RuNi2Cu2Al5 (Amm2) | PBEsol+DMFT | calculated electronic band gap: 0.00 eV
ReSTe (P1̄) | HSE06+D3 | calculated electronic band gap: 1.30 eV
MgScPd₄Ga₂(101̄0) slab (R3̄m), 3.8 Å film | HSE | calculated electronic band gap: 0.00 eV
Au₃Bi₃In₂ (Pmmm) | OFR2 | calculated electronic band gap: 0.00 eV
NbS2 (Cmcm) | EV93 | calculated electronic band gap: 0.00 eV; vs lab value: NbS2 (phase not stated): band gap = 0 eV (a metal, no gap)
RuSbS (P2₁) | LC-ωPBE | calculated electronic band gap: 6.14 eV
PdAu2Al6 (Immm), (100) surface, 8.5 Å film | r²SCAN | calculated electronic band gap: 0.00 eV
Y₂RuNi(110) slab (P4/mmm), 4.7 Å film | HSE | calculated electronic band gap: 0.00 eV
V₂Mo₂C₃(001) slab (C2/m), 10.2 Å film | r²SCAN | calculated electronic band gap: 0.00 eV
CuAg₃Hg₂Si₂S₈ (P1) | HSE | calculated electronic band gap: 1.68 eV
Ni₃AsS (Pmc2₁) | optB88-vdW | calculated electronic band gap: 0.00 eV
Li2TiN2 (P-3m1), (11-20) surface, 6.1 Å film | HSE | calculated electronic band gap: 2.74 eV
V₃Zn₂N(001) slab (P4₁32), 4.9 Å film | GGA-PBEsol | calculated electronic band gap: 0.00 eV
TaNi₂Al, (110) film, about 13 Å thick, with Pt for the outermost Ni | HSE | calculated electronic band gap: 0.00 eV
CsNaHgTe₂(100) slab (I4̄m2), 4.8 Å film | r²SCAN | calculated electronic band gap: 1.37 eV
YBiO2I2 (P4mm), sheet, 3 layers | HSEsol | calculated electronic band gap: 1.82 eV